DFT results

crystal	system	theory	remark	E<sub>th</sub> (thermochemical, 0 K) [eV]
the gas-phase dissociative ionization e⁻ + B(NH3) → B⁺ + NH3 + 2 e⁻	-	B2GP-PLYP-D3(BJ)//ωB97X-D3(BJ)	not checked against measurements; the neutral has a lower form	8.98
gas-phase dissociative ionization e⁻ + MoCpH → MoCp + H⁺ + 2 e⁻	-	CCSD(T)//ωB97X-D3(BJ)	not checked against measurements; some of this molecule's thresholds have a large triples correction; a ground state's spin is unsure	16.80
the gas-phase dissociative electron attachment e⁻ + Se(NH2)(NEtMe) → Se(NEtMe)⁻ + NH2	-	CCSD(T)//ωB97X-D3(BJ)	not checked against measurements	0.69
the gas-phase dissociative ionization e⁻ + ZrMe → Zr + CH3⁺ + 2 e⁻	-	r2SCAN-D4//ωB97X-D3(BJ)	not checked against measurements; a ground state's spin is unsure; an atom's spin-orbit lowering may be too small	12.80
formation of a rearranged GeCl<sub>2</sub>(OCH<sub>2</sub>CF<sub>3</sub>)⁺ ion via e⁻ + GeCl<sub>3</sub>(OCH<sub>2</sub>CF<sub>3</sub>) → GeCl<sub>2</sub>(OCH<sub>2</sub>CF<sub>3</sub>)⁺ + Cl + 2e⁻ in the gas phase	-	ωB97M-V//ωB97X-D3(BJ)	not checked against measurements	11.75
the gas-phase dissociative ionization e⁻ + GeH2(NH3) → GeH(NH3)⁺ + H + 2 e⁻	-	ωB97M-V//ωB97X-D3(BJ)	not checked against measurements	9.25
the gas-phase dissociative electron attachment e⁻ + RhH(CO) → Rh(CO)⁻ + H	-	PBE0-D3(BJ)//ωB97X-D3(BJ)	not checked against measurements	1.53
gas-phase dissociative ionization e⁻ + GaCl(OMe) → GaCl + OCH3⁺ (rearranged) + 2 e⁻	-	r2SCAN-D4//ωB97X-D3(BJ)	not checked against measurements	8.94
gas-phase dissociative ionization e⁻ + MeNH2 → CH3⁺ + NH2 + 2 e⁻	parent molecule: methylamine	CCSD(T)//ωB97X-D3(BJ)	-	13.33
the gas-phase ion-pair formation e⁻ + Cu(acac)(N2) → Cu(N2)⁺ + acac⁻ + e⁻	acac: acetylacetonato	B2GP-PLYP-D3(BJ)//ωB97X-D3(BJ)	not checked against measurements	8.31
gas-phase dissociative ionization e⁻ + TaF5(OMe2) → TaF5 + Me2O⁺ + 2 e⁻	-	ωB97M-V//ωB97X-D3(BJ)	not checked against measurements	10.88
gas-phase negative ion formation via e⁻ + TiCl(NH<sub>2</sub>) → Ti(NH<sub>2</sub>)⁻ + Cl	-	r2SCAN-D4//ωB97X-D3(BJ)	not checked against measurements	4.61